Computed values

Calculations on the reaction [C2H3O2]* + AlMe3 → Me* + [C2H3O2]AlMe2 (AlMe3 = trimethylaluminium) at a full inhibitor layer of acetic acid (bound by AcOH + OH* → C2H3O2* + H2O; 3.4 per nm²), less one molecule per cell, on amorphous SiO2 with 4.1 OH per nm² (1.45 nm² cell, gas at 10 Pa) with transition-state theory on ωB97M-V//r2SCAN+rVV10 (remark: not checked against measurements; from a constrained structure, not a true saddle; one patch of a glass that a learned potential made; the slab has a lower form; with estimated vibrations) yield a log10(r_net / s⁻¹) per site at 150 °C, competing reactions neglected of -1.7, a log10(r_net / s⁻¹) per site at 250 °C, competing reactions neglected of -1.6 and a log10(r_net / s⁻¹) per site at 350 °C, competing reactions neglected of -1.5.